{"formula": "Hf2CN", "sg": "No. 227", "xc": "r2SCAN meta-GGA", "net spin moment [μB/atom]": 0.00}
{"formula": "LiIrSiO4", "sg": "No. 74", "xc": "TASK", "computed band gap [eV]": 2.75}
{"formula": "Pd3Pb2S2", "sg": "No. 166", "xc": "r2SCAN meta-GGA", "cell volume per atom [A^3/atom]": 21.0}
{"formula": "Rb2SbBrCl4", "sg": "No. 5", "xc": "a fit to the RPA's screening (on r2SCAN's bands)", "range-separation parameter [Å⁻¹]": 1.13}
{"formula": "Ba3BS4Cl", "sg": "No. 140", "xc": "GGA-PBE", "net spin moment [μB/atom]": 0.00}
{"formula": "CrF2", "sg": "No. 14", "xc": "r2SCAN+U", "conduction-band-edge exchange splitting ΔE_ex [eV]": 0.65}
{"formula": "VS", "sg": "No. 194", "xc": "HSE06 hybrid DFT", "electronic band gap at the HSE06 level [eV]": 2.67}
{"formula": "Pb2FeNbO6", "sg": "No. 38", "xc": "r2SCAN+U", "cell volume per atom [A^3/atom]": 13.2}
{"formula": "AcMn2Al2", "sg": "No. 139", "xc": "r2SCAN meta-GGA", "net spin moment [μB/atom]": 0.00}
{"formula": "Zn2HfTiN4", "sg": "No. 6", "xc": "HSE06 hybrid DFT", "cell volume per atom [A^3/atom]": 11.4}
{"formula": "Sn3(PO4)Br3", "sg": "No. 146", "xc": "HSE06 hybrid DFT", "computed E_g^dir [eV]": 4.17}
{"formula": "Zr2NbI6", "sg": "P-1", "xc": "HSE06 hybrid DFT", "computed band gap [eV]": 0.66}
{"formula": "Rb2MoBr6", "sg": "No. 128", "xc": "r2SCAN+U+rVV10", "net spin moment [μB/atom]": 0.00}
{"formula": "CsSnF3", "sg": "No. 63", "xc": "r2SCAN+rVV10", "shear modulus [GPa]": 7, "tensile modulus [GPa]": 20}
{"formula": "Ce3B14", "sg": "No. 65", "xc": "GGA-PBE", "crystal density [g cm⁻³]": 5.29, "energy relative to the most stable decomposition products [meV per atom]": 112, "crystal binding energy relative to isolated atoms [eV atom⁻¹]": 6.39, "total density of states (TDOS) at E_F [per eV per atom]": 0.61}
{"formula": "Ba4FeO5", "sg": "No. 47", "xc": "r2SCAN+U", "E_f [eV atom⁻¹]": -2.59}
{"formula": "FeThI5Br", "sg": "No. 2", "xc": "r2SCAN+U+rVV10", "maximum on-site magnetic moment [μ_B]": 3.59, "J_s [T]": 0.00, "min(E_non-FM) − E_FM [meV per magnetic atom]": -2}
{"formula": "CdTe", "xc": "HSE06+D3", "net spin moment [μB/atom]": 0.00}
{"formula": "TiMnRh4Al2", "sg": "No. 123", "xc": "r2SCAN+rVV10", "maximum on-site magnetic moment [μ_B]": 3.90, "J_s [T]": 0.51, "Fermi-level spin polarization magnitude [%]": 31, "min(E_non-FM) − E_FM [meV per magnetic atom]": 40.8}
{"formula": "Sc3Be3Al2B", "sg": "No. 189", "xc": "GGA-PBE", "cell volume per atom [A^3/atom]": 14.8}
{"formula": "AgCo3CrSe5", "sg": "No. 160", "xc": "r2SCAN meta-GGA", "E_f [eV atom⁻¹]": -0.39}
{"formula": "LiFe2F6", "sg": "No. 146", "xc": "r2SCAN meta-GGA", "maximum on-site magnetic moment [μ_B]": 3.74, "J_s [T]": 0.00, "Fermi-level spin polarization magnitude [%]": 0.0}
{"formula": "CaMn2F6", "sg": "No. 31", "xc": "r2SCAN+U", "cell volume per atom [A^3/atom]": 14.3}
{"formula": "Na3TiCl6", "sg": "No. 14", "xc": "r2SCAN meta-GGA", "crystal density [g cm⁻³]": 2.39, "energy relative to the most stable decomposition products [meV per atom]": 4, "crystal binding energy relative to isolated atoms [eV atom⁻¹]": 3.59}